Calculations on ZrNbC2 in P4/mmm with PBE yield a density of 7.148 g/cm³, a mean distance to the nearest neighbour of 2.285 Å, a lattice constant a of 3.252 Å, a lattice constant c of 4.571 Å and a mean distance from the Zr site to its 6 nearest neighbours of 2.295 Å.